| crystal | symmetry | theory | remark | result |
|---|---|---|---|---|
| V₂Cu₂BaO₈ | P-1, triclinic | r2SCAN+U | - | quadrupole coupling size (Cu) 92.4 MHz; highest NQR line (Cu) 46.3 MHz; field gradient Vzz (V) 1.63 ×10²¹ V/m²; field gradient's asymmetry (V) 0.75; quadrupole coupling size (V) 2.06 MHz; highest NQR line (V) 0.414 MHz |
| C₈H₈HoNO₉ | P-1, triclinic | r2SCAN+rVV10 shifted to the HSE06 gap | - | refractive index at long wavelengths 1.74; electronic permittivity 3.03; refractive index at 589 nm 1.78; birefringence at long wavelengths 0.274; birefringence at 589 nm 0.313; Abbe number 22 |
| Tl₂Po₃ | C2/c, monoclinic | r2SCAN+rVV10 | - | states at Fermi level with spin-orbit coupling 0.02 per eV per atom |
| La₄SbPSe₂ | P2/m, monoclinic | r2SCAN+rVV10 | - | colour CIELAB (L*) 59; colour CIELAB (a*) -6; colour CIELAB (b*) -2; colour CIELAB (C*) 6 |
| Tl2CuF4 | I4/mmm | HSE | - | calculated least direct gap 4.13 eV; calculated band gap with spin-orbit coupling 3.56 eV |
| InZnCa₃ | Cmcm, orthorhombic | r²SCAN | metallic, and in good metals electrons carry most of the heat | bulk over shear modulus 1.57; longitudinal sound speed 4.02 km/s; transverse sound speed 2.36 km/s; mean sound speed 2.62 km/s; Debye temperature 252 K; minimum lattice thermal conductivity 0.51 W/(m K) |
| Ru₅Ni | Amm2, orthorhombic | r²SCAN | - | shear modulus 165 GPa; Young's modulus 422 GPa; Poisson ratio 0.28; density 11.9 g/cm³; hydrostatic bulk modulus 318 GPa; universal anisotropy index 0.15 |
| Bi₃Yb₄O₁₂ | P1, triclinic | r²SCAN | - | energy above hull 14 meV/atom; cohesive energy 4.94 eV/atom; density 9.51 g/cm³; formation energy with spin-orbit coupling -2.303 eV/atom |
| Ca6Au2N | P21/c | r²SCAN | - | field gradient Vzz (N) 0.66 ×10²¹ V/m²; field gradient's asymmetry (N) 0.96; quadrupole coupling size (N) 0.327 MHz; highest NQR line (N) 0.324 MHz |
| CrWV₂ | Immm, orthorhombic | r²SCAN | - | states at Fermi level with spin-orbit coupling 0.95 per eV per atom; cohesive energy with spin-orbit coupling 5.08 eV/atom |
| PtIr₂Mg₃Gd₂La | Amm2, orthorhombic | r²SCAN | - | volume 21.5 Å³/atom |
| ScMg8 | I4/mmm | r²SCAN | - | resistivity times mean free path along worst axis 17.1 ×10⁻¹⁶ Ω m² |
| Sc₆As₂PS₃ | C2/m, monoclinic | r²SCAN | - | permittivity at 633 nm (ε1) 5.1; permittivity at 633 nm (ε2) 4.8 |
| OsScLi₄O₆ | C2, monoclinic | r²SCAN | - | electrons per atom (filled shells, Sc 3d) 1.3; band centre from the valence band top (filled shells, Sc 3d) -4.00 eV; electrons per atom (filled shells, Os 5d) 5.3; band centre from the valence band top (filled shells, Os 5d) -4.41 eV; electrons per atom (filled shells, O 2p) 5.1; band centre from the valence band top (filled shells, O 2p) -3.48 eV |
| Mn₅Mo | F-43m, cubic | r²SCAN | - | nearest neighbours (Mn–Mn) 2.36 Å; nearest neighbours (Mo–Mn) 2.81 Å |
| Re₂La₃O₉ | P-1, triclinic | r²SCAN | - | bulk over shear modulus 2.34; longitudinal sound speed 5.33 km/s; transverse sound speed 2.78 km/s; mean sound speed 3.11 km/s; Debye temperature 385 K; minimum lattice thermal conductivity 1.0 W/(m K) |
| AuMnAsO | P4/nmm, tetragonal | r²SCAN | - | electrons per atom (filled shells, As 4p) 3.7; band centre from the Fermi level (filled shells, As 4p) -3.37 eV; electrons per atom (filled shells, O 2p) 5.2; band centre from the Fermi level (filled shells, O 2p) -5.05 eV |
| ReTl₂RbF₈ | P2/m, monoclinic | r²SCAN | - | net magnetic moment 0.00 μB/atom |
| Fe₂O₇C₂ | P321, trigonal | r2SCAN+U shifted to the HSE06 gap | - | refractive index at 589 nm (across c) 1.60; refractive index at 589 nm (along c) 1.67 |
| Cs2Ce2HfSe6 | C2/m | r2SCAN+rVV10 shifted to the HSE06 gap | - | onset of direct absorption at 1 per μm 2.99 eV; calculated onset above band gap 0.34 eV; onset of direct absorption at 10 per μm 4.75 eV; direct absorption at 589 nm 0.00 per μm; efficiency of an ideal solar cell 0.5 μm thick by direct absorption 3.3 % |
| Nb₂HfSb | Cmcm, orthorhombic | r²SCAN | - | permittivity at 633 nm (ε1) 1.8; permittivity at 633 nm (ε2) 22 |
| HfTaRu2 | P4/mmm | r²SCAN | - | electrons per atom (filled shells, Hf 5d) 2.9; band centre from the Fermi level (filled shells, Hf 5d) -3.52 eV; electrons per atom (filled shells, Ta 5d) 3.7; band centre from the Fermi level (filled shells, Ta 5d) -3.75 eV; electrons per atom (filled shells, Ru 4d) 7.3; band centre from the Fermi level (filled shells, Ru 4d) -3.54 eV |
| C9H15GdO12 | Cc | r2SCAN+rVV10 | - | bulk modulus 44 GPa |
| Al₂PtIrCo₂Ti₂ | P-4m2, tetragonal | r²SCAN | - | sizes of spin moments (with spin-orbit coupling, Co) 1.60 μB; net spin moment (with spin-orbit coupling) 0.07 μB per formula unit |
| LiP₇ | I4₁/acd, tetragonal | r²SCAN | - | formation energy -0.20 eV/atom |
| Al₃CuIr₂Hf₃ | P-62m, hexagonal | r²SCAN | - | formation energy -0.82 eV/atom |
| LaMg3Pd2 | P6/mmm | r²SCAN | - | nearest neighbours (Mg–Pd) 2.74 Å; nearest neighbours (La–Pd) 3.38 Å |
| Ga₅Ir₆Fe | Immm, orthorhombic | r²SCAN | - | field gradient Vzz (Fe) 1.88 ×10²¹ V/m²; field gradient's asymmetry (Fe) 0.18 |
| BaPd2SbP | I4/mmm | r²SCAN | - | colour CIELAB (L*) 69; colour CIELAB (a*) 3; colour CIELAB (b*) 4; colour CIELAB (C*) 5 |
| Mo₂La₂N₅ | P4/mmm, tetragonal | r²SCAN | - | states at the Fermi level per eV per atom of its element (La 5d) 0.089; states at the Fermi level per eV per atom of its element (La 4f) 0.060; states at the Fermi level per eV per atom of its element (Mo 4d) 0.57; states at the Fermi level per eV per atom of its element (N 2p) 0.099 |
| ZnAuCuMn | F-43m, cubic | r²SCAN | - | interband ε2 (0.5 eV) 58; interband ε2 (0.75 eV) 16; interband ε2 (1 eV) 13; interband ε2 (1.25 eV) 23; interband ε2 (1.5 eV) 8.9; interband ε2 (2 eV) 4.3 |
| Ti6Ga2O | Fm-3m | r²SCAN | - | elastic constant (C11) 184 GPa; elastic constant (C12) 127 GPa; elastic constant (C44) 99.9 GPa |